Calculated properties

r2SCAN + transition-state theory gives H_i defect in amorphous In-Ga oxide, cation ratio In:Ga = 2:1 (averaged across samples) (remark: a learned potential made the glass; the activation energy is too high, to judge by measurements) a log10 of the effective defect diffusivity in cm²/s at 100 °C, Fermi level at the conduction band minimum, including trapping at charge -1 of -18.5 and a log10 of the effective defect diffusivity in cm²/s at 200 °C, Fermi level at the conduction band minimum, including trapping at charge -1 of -14.9. PBEsol on r2SCAN+rVV10 geometries predicts that a free-standing (011) film of 8 cation layers cut from polar orthorhombic (Pca21) ZrO2 (polar axis c, at -3% biaxial strain, bare) (remark: not checked against measurements) has a relative energy of the identically strained bulk counterpart (unstrained monoclinic P21/c bulk taken as zero) of 108.6 meV per cation. CCSD(T)//ωB97X-D3(BJ) gives the gas-phase dissociative ionization e⁻ + Hf(MeCp)Me → Hf(MeCp)⁺ + CH3 + 2 e⁻ (remark: not checked against measurements; a ground state's spin is unsure) a thermochemical threshold Eth(0 K) of 9.00 eV. r2SCAN meta-GGA predicts that polar orthorhombic (Pca21) ZrO2 with Pr on 12.5% of the cation sites and compensating vacancies on 3.12% of the O sites (fully relaxed, one Zr28Pr4O62 special quasirandom structure (SQS), single-domain, x_1 along the long axis and x_3 along P, with P referenced to fluorite) (remark: not checked against measurements; the polar phase is strongly distorted) has an elastic modulus C44 of 66 GPa, an elastic modulus C55 of 55 GPa and an elastic modulus C66 of 74 GPa. PBEsol ΔSCF on r2SCAN geometries gives Ir_i in sapphire (Al2O3) (charge +1, atom: O with 4 Al at 1.85 to 2.40 Å and 1 Ir at 2.01 Å, 2.0 Å from the defect) (remark: such values missed their lab check) a change in oxygen 1s binding energy from its perfect-crystal value of 0.66 eV. DFT (PBEsol) predicts that diffusion of the Ni self-interstitial along the coincidence interface of Pnma NiSi(010) with Ta-terminated WC-type TaN(0001) (matched at 5:19 surface cells, rotated by 7.4°, TaN strained by 3.5% and -3%) (remark: the same calculation in r2SCAN missed its lab check; an idealized interface; the defect's lowest form includes an antisite, and might come apart) has an energy change on moving the defect from bulk NiSi to the boundary (negative if energetically favourable) of -1.15 eV. HISS predicts that a near-interface Si vacancy in Si4O5N2/Si(001) (d_int = 3.4 Å (in Si, from interface #1)) (remark: one site in one model; one charge is only metastable; a nearby site is lower; a lower state of another sort isn't counted; the same calculation in HSE06 missed its lab check) has a thermodynamic transition level ε(+2/+1) relative to the Si valence band maximum of -0.06 eV and a thermodynamic transition level ε(-1/-2) relative to the Si valence band maximum of 1.50 eV. r2SCAN+rVV10//rev-vdW-DF2 gives cyclo[C(CH2CH3)(SiI3)CHCHCHCH]* → (EtCp)* + SiI3* on the Ni/Si-terminated NiSi(010) surface (axes b < a < c) (remark: not checked against measurements; an adsorbate has partly split) a reaction energy for separately adsorbed reactants and products of -1.80 eV. HSE06 hybrid DFT gives the (C_B + Al_B) complex in hexagonal BN (at the measured lattice, charge 0, spin 1/2, about C1 symmetry, nucleus: C with 3 N at 1.37 to 1.43 Å, part of the defect and with the most spin) an isotropic HFCC for ¹³C of 129 MHz, an axial component b of the carbon-13 hyperfine tensor (A∥ = a + 2b) of 64.3 MHz, a Voronoi spin population of the atom of 0.535 electrons, a site-projected net spin of s character (PAW sphere) of 0.029 electrons and a PAW-sphere p spin population of the atom of 0.332 electrons. PBEsol on r2SCAN geometries gives the mean line of the regular Al atoms 3 to 5.5 Å from the metal in the amorphous Al2O3 in a stack of TaN(001)–amorphous Al2O3–TaN(001) junction (remark: one small model of the interface; the stack has a lower, rebuilt form; the frozen core made Al's shifts 12% off in test molecules) a spread (standard deviation) of initial-state 2p core-level shifts among aluminum atoms of 0.26 eV. DFT (PBEsol) gives the band of the bend of OH bonded to two Hf (the highest in wavenumber of 4 such; 2 modes per cell) at the reacting site after the step O-H* + O-HfCl3* → (O)2HfCl2* + HCl (earlier: HfCl4 binds at O-H and loses Cl as HCl; one surface proton had also moved) on hydroxylated monoclinic HfO2(001), with 7.6 bridging OH per nm² (1.1 nm² cell) (remark: not checked against measurements; the product may have lower forms) an IIR per cell (E ⊥ surface) of 0.2 km/mol. r2SCAN+rVV10 gives the band of the symmetric Si-Cl stretch of Cl bonded to Si (one mode per cell) at the reacting site after the step O-H* + SiCl4 → O-SiCl3* + HCl on amorphous SiO2 with a surface OH density of 4.1 nm⁻² (lateral cell size 1.5 nm²) (remark: one small patch, and a learned potential made the glass; the product may have lower forms; less sure, as it couples to atoms that were held) a fraction of the band's vibrational character from the assigned motion of 78 %.